## TlSbP2S6 (10-1) (No. 4)
r²SCAN+rVV10 results
VBM depth below vacuum: 6.18 eV

## Mg3Hg12FeSe16 (No. 217)
r²SCAN+rVV10 results
ρ: 7.05 g/cc
energy relative to the most stable decomposition products: 42 meV per atom
atomisation energy per atom: 2.40 eV/atom

## Y3Ru (No. 62)
r2SCAN results
calculated E_gap: 0.00 eV

## BiInSe2 (No. 12), neutral vacancy on the bismuth sublattice (VBi), Bi-rich conditions
r²SCAN+rVV10 results
formation energy E_f: 1.10 eV

## Zr3PbC (Pm-3m)
r2SCAN results
volume per atom: 19.3 Å^3/atom

## BaAl2Te4 (No. 125)
a search for surface states (r²SCAN+rVV10) results
calculated energy depth to which empty surface states extend into the bandgap: 0.00 eV
calculated intrusion of filled surface bands into the bulk gap: 0.00 eV
calculated combined extension of occupied and unoccupied surface states into the gap: 0.00 eV

## CuBeGaSe3 (No. 9)
r2SCAN results
ΔEf: -0.67 eV/atom

## Ba4Mo3O10 (No. 4)
HSE06 results
calculated direct band gap: 0.98 eV

## wurtzite-stannite Cu2HgSiS4, nickel on the copper site (NiCu)
the study of a defect (r²SCAN, along one configuration coordinate) results
acceptor emission bandwidth at RT: 0.19 eV

## Y2Zr2O7 (Fd-3m)
G0W0 with spin-orbit coupling results
calculated E_gap: 4.94 eV

## TiSb2 (312) (No. 140)
r²SCAN+rVV10 results
surface formation energy: 1.14 J m-2

## SrCu4As2 (10-11) (No. 166)
PBEsol results
surface formation energy: 0.91 J m-2

## Ti4MoC5 (No. 166)
revTPSS results
ρ: 5.73 g/cc
density of states at the Fermi energy: 0.23 per eV per atom

## TlMo3S3 (No. 176)
r2SCAN results
volume per atom: 21.3 Å^3/atom

## SrAcTl2 (No. 225)
r2SCAN results
ρ: 8.73 g/cc
energy relative to the most stable decomposition products: 8 meV per atom
atomisation energy per atom: 2.88 eV/atom
density of states at the Fermi energy: 0.72 per eV per atom

## Mg18Zn8FeO27 (No. 12)
r2SCAN results
volume per atom: 9.4 Å^3/atom

## Nb2Te (C2/m), (001) surface
r²SCAN+D4 results
surface formation energy: 0.17 J m-2

## fcc Sr (100)
vdW-DF3-opt2 results
E_vac − EF: 2.65 eV
experiment: Sr (Fm-3m): work function 2.74 eV (approximate, photoelectric threshold)

## In36RuTe18Se17 (No. 156)
r²SCAN+rVV10 results
ΔEf: -0.47 eV/atom

## Ag2CdGeTe3Se (Cm), interstitial Cl
r²SCAN+rVV10, against HSE06's band edges results
donor CTL below the CB minimum: 0.36 eV
defect acceptor level above the valence band edge: 0.27 eV
depth of the defect's deepest level from the nearer band edge: 0.27 eV

## Zn2SiTe4 (No. 82)
r2SCAN results
remark: no self-trapped carrier was found
self-trapping energy EST of a hole: 0.00 eV

## ScTi16Fe15 (No. 225), dilute Sc solute
r2SCAN results
remark: with the Sc on Ti
dopant heat of solution ΔH_sol: 0.49 eV
E_sol(dopant) at the solubility limit: 0.57 eV
ΔV per solute atom: 3.8 Å^3
binding energy E_bind between a dopant atom and a vacancy: 0.05 eV

## Y3In (No. 194)
r2SCAN results
largest atomic magnetic moment: 0.38 μB
magnetisation μ0M: 0.18 T
absolute DOS spin polarization at EF: 63 %
energy advantage of parallel spin alignment over the best alternative arrangement: 12 meV per magnetic atom

## BaCa2Si3O9 (No. 2)
r2SCAN results
ρ: 3.71 g/cc
energy relative to the most stable decomposition products: -8 meV per atom
atomisation energy per atom: 6.33 eV/atom
experiment: density 3.67 g/cm³ (walstromite)

## knebelite (MnFeSiO4)
r²SCAN+U results
shear modulus: 51 GPa
Young's modulus: 135 GPa

## Zr31GeN32 (No. 221)
r2SCAN results
volume per atom: 12.1 Å^3/atom

## LiLa4AuO8 (No. 65)
r2SCAN results
shear modulus: 56 GPa
Young's modulus: 146 GPa

## UFeIr2 (No. 123), neutral vacancy on the iron sublattice (VFe)
r2SCAN results
vacancy-induced change in total magnetic moment: -2.32 μB

## Bi2W3O10(TeO3)2 (10-1) (No. 15)
r2SCAN results
surface formation energy: 0.39 J m-2

## Se2O5 (No. 14), sulfur on the selenium site (SSe)
r²SCAN+rVV10, against HSE06's band edges results
donor CTL below the CB minimum: 3.28 eV
defect acceptor level above the valence band edge: 2.55 eV
depth of the defect's deepest level from the nearer band edge: 2.12 eV

## Cu4Si (No. 87)
r²SCAN, quasi-harmonic to first order results
mean linear thermal expansion coefficient at room temperature from r2SCAN: 16.4 ppm/°C
mean linear CTE (300–1000 K, r2SCAN): 17.2 ppm/°C
Grüneisen γ (300 K, r²SCAN): 2.33
thermal pressure coefficient αK_T at room temperature calculated with r²SCAN: 7.82 MPa/K

## Y5Ni2Bi (I4/mcm), (105) surface, no spin
r2SCAN results
surface formation energy: 0.99 J m-2